{"compound": "Mo2SSe2Te", "space_group": "Pm", "method": "HSE06+D3", "distance from selenium to the closest atom in its first coordination shell [Å]": 2.505, "largest Se–ligand distance in the first coordination shell [Å]": 2.519}